First-principles data

Sr$_{2}$ZrO$_{2}$Te$_{2}$ in I4/mmm by DFT-PBEsol → formation enthalpy -2.33 eV atom⁻¹
CaAg$_{2}$Al in P6$_{3}$/mmc by PET-OMAD-S (machine-learned potential) → formation enthalpy -0.28 eV atom⁻¹
Ni$_{2}$PdCuSn$_{4}$ in P$\bar{3}$m1 by DFT-r2SCAN → formation enthalpy -0.22 eV atom⁻¹
In4Ga4SeSTe6 in Pm by DFT-PBEsol → formation enthalpy -0.29 eV atom⁻¹
HfTiVN4 in Cmc21 by DFT (LDA) (remark: doubtful: it includes the strain energy of another functional's geometry) → formation enthalpy -1.71 eV atom⁻¹
Ti2AlO in P63/mmc by DFT-r2SCAN → formation enthalpy -1.61 eV atom⁻¹
PdTe$_{5}$ in C2/m by DFT-r2SCAN (remark: doubtful: it relaxed to a cell whose proportions differ from the given one's by over 8%) → formation enthalpy -0.13 eV atom⁻¹
SrSiF in R$\bar{3}$m by DFT-HSE06 → formation enthalpy -2.18 eV atom⁻¹
YGa$_{3}$ in I4/mmm by r2SCAN+SOC (remark: doubtful: it includes the strain energy of another functional's geometry) → formation enthalpy -0.51 eV atom⁻¹
Ag$_{2}$In$_{3}$Sn in C2/m by AM05 (remark: doubtful: it includes the strain energy of another functional's geometry) → formation enthalpy 0.05 eV atom⁻¹
Hf$_{4}$CoNi$_{3}$Si$_{4}$ in Pmm2 by DFT-HSE06 → formation enthalpy -0.39 eV atom⁻¹
Rh$_{8}$Cu in I4/mmm by DFT-r2SCAN (remark: doubtful: it includes the strain energy of another functional's geometry) → formation enthalpy 0.06 eV atom⁻¹
Cr3HfCN3 in P4/mmm by PET-OMat-S (machine-learned potential) → formation enthalpy -0.55 eV atom⁻¹
BaSb2Nb2O9 in I4/mmm by MACE-MPA-0+D3(BJ) (machine-learned potential) → formation enthalpy -2.33 eV atom⁻¹
Pd$_{4}$AgGa in Cmmm by DFT-PBEsol → formation enthalpy -0.30 eV atom⁻¹
MnCd$_{7}$SeTe$_{7}$ in Pmm2 by DFT-r2SCAN → formation enthalpy -0.59 eV atom⁻¹